Calculated properties

PBEsol + Landauer transport predicts that P at the Σ11 (332)[1-10] symmetric tilt grain boundary in bcc Mo (interstitial, 4.3 solute atoms per nm²) (remark: the same calculation in r2SCAN missed its lab check on pure metals' clean boundaries; the solute changed the boundary's structure; may not be converged) has a specific resistance added to the clean boundary's of 0.297 fΩ m², a specific resistance of 1.18 fΩ m², a mean electron reflection probability of 59.6 % and a Landauer conductance per area of 0.5038 ×10¹⁵ S/m².
PBEsol + Landauer transport predicts that C interstitial at the asymmetric 64° (8 -9 1 12)/(3 2 -5 -18) grain boundary in hcp Ru (site ranked 66 of 106 from the most stable by a learned potential, 0.8 solute atoms per nm²) (remark: the same calculation in r2SCAN missed its lab check on pure metals' clean boundaries) has a specific resistance added to the clean boundary's of -0.017 fΩ m², a specific resistance of 0.674 fΩ m², a mean electron reflection probability (incident from the (8 -9 1 12) grain) of 52.7 %, a mean electron reflection probability (incident from the (3 2 -5 -18) grain) of 54.6 % and a Landauer conductance per area of 0.7958 ×10¹⁵ S/m².
LAK + Landauer transport predicts that O at the Σ5 (210)[001] symmetric tilt grain boundary in fcc Cu (interstitial, 7.0 solute atoms per nm²) (remark: the same calculation in r2SCAN missed its lab check on pure metals' clean boundaries) has a specific resistance added to the clean boundary's of 1.16 fΩ m², a specific resistance of 1.31 fΩ m², a mean electron reflection probability of 60.1 % and a Landauer conductance per area of 0.4598 ×10¹⁵ S/m².